- SnZnN$_{2}$ in Pmc2$_{1}$, temperature: 300: Boltzmann equation in PET-MAD, on a structure that the potential relaxed and DFT didn't mean phonon thermal conductivity κ$_{ph}$ at 300 K from the Peierls-Boltzmann equation with a learned interatomic potential 54.52 W/m-K, κ$_{L}$ along the highest-κ$_{L}$ direction (BTE, MLIP, 300 K) 60.23 W/m-K, κ$_{L}$ along the lowest-κ direction at 300 K (MLIP, BTE) 47.89 W/m-K, ratio of largest to smallest principal lattice thermal conductivity at 300 K from the phonon Boltzmann equation with a machine-learnt potential 1.26, average isotopically pure lattice thermal conductivity at 300 K (BTE, machine-learning potential) 63.41 W/m-K, MLIP-BTE average phonon linewidth normalized by frequency at 300 K 0.46 %
- Sn$_{3}$ScLiO$_{8}$ in P6$_{3}$mc, temperature: 300: Boltzmann equation in PET-MAD, on a structure that the potential relaxed and DFT didn't mean phonon thermal conductivity κ$_{ph}$ at 300 K from the Peierls-Boltzmann equation with a learned interatomic potential 13.35 W/m-K, κ$_{L}$ along the highest-κ$_{L}$ direction (BTE, MLIP, 300 K) 15.27 W/m-K, κ$_{L}$ along the lowest-κ direction at 300 K (MLIP, BTE) 9.52 W/m-K, ratio of largest to smallest principal lattice thermal conductivity at 300 K from the phonon Boltzmann equation with a machine-learnt potential 1.60, average isotopically pure lattice thermal conductivity at 300 K (BTE, machine-learning potential) 13.76 W/m-K, MLIP-BTE average phonon linewidth normalized by frequency at 300 K 1.06 %
- Mo$_{3}$Mg$_{2}$O$_{8}$ in P6$_{3}$mc, temperature: 300: Boltzmann equation in PET-MAD, on a structure that the potential relaxed and DFT didn't mean phonon thermal conductivity κ$_{ph}$ at 300 K from the Peierls-Boltzmann equation with a learned interatomic potential 16.63 W/m-K, κ$_{L}$ along the highest-κ$_{L}$ direction (BTE, MLIP, 300 K) 20.29 W/m-K, κ$_{L}$ along the lowest-κ direction at 300 K (MLIP, BTE) 9.31 W/m-K, ratio of largest to smallest principal lattice thermal conductivity at 300 K from the phonon Boltzmann equation with a machine-learnt potential 2.18, average isotopically pure lattice thermal conductivity at 300 K (BTE, machine-learning potential) 17.39 W/m-K, MLIP-BTE average phonon linewidth normalized by frequency at 300 K 0.96 %
- AgCuSiTe3 in Cc, temperature: 300: Boltzmann equation in PET-MAD, on a structure that the potential relaxed and DFT didn't mean phonon thermal conductivity κ$_{ph}$ at 300 K from the Peierls-Boltzmann equation with a learned interatomic potential 1.62 W/m-K, κ$_{L}$ along the highest-κ$_{L}$ direction (BTE, MLIP, 300 K) 1.78 W/m-K, κ$_{L}$ along the lowest-κ direction at 300 K (MLIP, BTE) 1.35 W/m-K, ratio of largest to smallest principal lattice thermal conductivity at 300 K from the phonon Boltzmann equation with a machine-learnt potential 1.32, average isotopically pure lattice thermal conductivity at 300 K (BTE, machine-learning potential) 1.63 W/m-K, MLIP-BTE average phonon linewidth normalized by frequency at 300 K 2.96 %
- RhLaTeO$_{6}$ in P312, temperature: 300: Boltzmann equation in PET-MAD, on a structure that the potential relaxed and DFT didn't mean phonon thermal conductivity κ$_{ph}$ at 300 K from the Peierls-Boltzmann equation with a learned interatomic potential 5.93 W/m-K, κ$_{L}$ along the highest-κ$_{L}$ direction (BTE, MLIP, 300 K) 6.51 W/m-K, κ$_{L}$ along the lowest-κ direction at 300 K (MLIP, BTE) 4.76 W/m-K, ratio of largest to smallest principal lattice thermal conductivity at 300 K from the phonon Boltzmann equation with a machine-learnt potential 1.37, average isotopically pure lattice thermal conductivity at 300 K (BTE, machine-learning potential) 5.95 W/m-K, MLIP-BTE average phonon linewidth normalized by frequency at 300 K 1.13 %
- AgKO$_{2}$ in Pmmm, temperature: 300: Boltzmann equation in PET-MAD, on a structure that the potential relaxed and DFT didn't mean phonon thermal conductivity κ$_{ph}$ at 300 K from the Peierls-Boltzmann equation with a learned interatomic potential 10.98 W/m-K, κ$_{L}$ along the highest-κ$_{L}$ direction (BTE, MLIP, 300 K) 26.17 W/m-K, κ$_{L}$ along the lowest-κ direction at 300 K (MLIP, BTE) 3.04 W/m-K, ratio of largest to smallest principal lattice thermal conductivity at 300 K from the phonon Boltzmann equation with a machine-learnt potential 8.60, average isotopically pure lattice thermal conductivity at 300 K (BTE, machine-learning potential) 11.09 W/m-K, MLIP-BTE average phonon linewidth normalized by frequency at 300 K 2.01 %
- V$_{4}$AgO$_{10}$F in Fmm2, temperature: 300: Boltzmann equation in PET-MAD, on a structure that the potential relaxed and DFT didn't mean phonon thermal conductivity κ$_{ph}$ at 300 K from the Peierls-Boltzmann equation with a learned interatomic potential 1.34 W/m-K, κ$_{L}$ along the highest-κ$_{L}$ direction (BTE, MLIP, 300 K) 2.04 W/m-K, κ$_{L}$ along the lowest-κ direction at 300 K (MLIP, BTE) 0.62 W/m-K, ratio of largest to smallest principal lattice thermal conductivity at 300 K from the phonon Boltzmann equation with a machine-learnt potential 3.29, average isotopically pure lattice thermal conductivity at 300 K (BTE, machine-learning potential) 1.34 W/m-K, MLIP-BTE average phonon linewidth normalized by frequency at 300 K 7.60 %
- ζ-V2O5 in C2/m, temperature: 300: Boltzmann equation in PET-MAD, on a structure that the potential relaxed and DFT didn't mean phonon thermal conductivity κ$_{ph}$ at 300 K from the Peierls-Boltzmann equation with a learned interatomic potential 3.72 W/m-K, κ$_{L}$ along the highest-κ$_{L}$ direction (BTE, MLIP, 300 K) 6.66 W/m-K, κ$_{L}$ along the lowest-κ direction at 300 K (MLIP, BTE) 1.53 W/m-K, ratio of largest to smallest principal lattice thermal conductivity at 300 K from the phonon Boltzmann equation with a machine-learnt potential 4.37, average isotopically pure lattice thermal conductivity at 300 K (BTE, machine-learning potential) 3.72 W/m-K, MLIP-BTE average phonon linewidth normalized by frequency at 300 K 3.12 % [measured: V2O5 (Pmmn): thermal conductivity = 4.4 W/(m K) (298 K)]
- ZnMgNI in Pbca, temperature: 300: Boltzmann equation in PET-MAD, on a structure that the potential relaxed and DFT didn't mean phonon thermal conductivity κ$_{ph}$ at 300 K from the Peierls-Boltzmann equation with a learned interatomic potential 1.44 W/m-K, κ$_{L}$ along the highest-κ$_{L}$ direction (BTE, MLIP, 300 K) 1.74 W/m-K, κ$_{L}$ along the lowest-κ direction at 300 K (MLIP, BTE) 1.24 W/m-K, ratio of largest to smallest principal lattice thermal conductivity at 300 K from the phonon Boltzmann equation with a machine-learnt potential 1.40, average isotopically pure lattice thermal conductivity at 300 K (BTE, machine-learning potential) 1.46 W/m-K, MLIP-BTE average phonon linewidth normalized by frequency at 300 K 3.01 %
- AlInO$_{3}$ in P6$_{3}$/mmc, temperature: 300: Boltzmann equation in PET-MAD, on a structure that the potential relaxed and DFT didn't mean phonon thermal conductivity κ$_{ph}$ at 300 K from the Peierls-Boltzmann equation with a learned interatomic potential 28.88 W/m-K, κ$_{L}$ along the highest-κ$_{L}$ direction (BTE, MLIP, 300 K) 31.59 W/m-K, κ$_{L}$ along the lowest-κ direction at 300 K (MLIP, BTE) 23.47 W/m-K, ratio of largest to smallest principal lattice thermal conductivity at 300 K from the phonon Boltzmann equation with a machine-learnt potential 1.35, average isotopically pure lattice thermal conductivity at 300 K (BTE, machine-learning potential) 28.99 W/m-K, MLIP-BTE average phonon linewidth normalized by frequency at 300 K 1.01 %
- ordered CuGa$_{0.5}$Al$_{0.5}$Se$_{2}$ in I-42m, temperature: 300: Boltzmann equation in PET-MAD, on a structure that the potential relaxed and DFT didn't mean phonon thermal conductivity κ$_{ph}$ at 300 K from the Peierls-Boltzmann equation with a learned interatomic potential 6.59 W/m-K, κ$_{L}$ along the highest-κ$_{L}$ direction (BTE, MLIP, 300 K) 7.03 W/m-K, κ$_{L}$ along the lowest-κ direction at 300 K (MLIP, BTE) 5.70 W/m-K, ratio of largest to smallest principal lattice thermal conductivity at 300 K from the phonon Boltzmann equation with a machine-learnt potential 1.23, average isotopically pure lattice thermal conductivity at 300 K (BTE, machine-learning potential) 6.67 W/m-K, MLIP-BTE average phonon linewidth normalized by frequency at 300 K 1.92 %
- In$_{2}$Mn$_{2}$O$_{7}$ in Fd-3m, temperature: 300: Boltzmann equation in PET-OMat, on a structure that the potential relaxed and DFT didn't mean phonon thermal conductivity κ$_{ph}$ at 300 K from the Peierls-Boltzmann equation with a learned interatomic potential 3.45 W/m-K, κ$_{L}$ along the highest-κ$_{L}$ direction (BTE, MLIP, 300 K) 3.45 W/m-K, κ$_{L}$ along the lowest-κ direction at 300 K (MLIP, BTE) 3.45 W/m-K, ratio of largest to smallest principal lattice thermal conductivity at 300 K from the phonon Boltzmann equation with a machine-learnt potential 1.00, average isotopically pure lattice thermal conductivity at 300 K (BTE, machine-learning potential) 3.45 W/m-K, MLIP-BTE average phonon linewidth normalized by frequency at 300 K 4.13 %